Simulation summary

crystal; method; distance to the nearest W atom (at its lowest site) [Å]; height above the clean surface's outermost atom (at its lowest site) [Å]; Bader charge (at its lowest site) [e]; magnitude of its Hirshfeld spin moment (at its lowest site) [μB]
a single O adatom on bare WC(0001), ending in W; r2SCAN+rVV10; 2.05; 1.21; -1.15; 0.00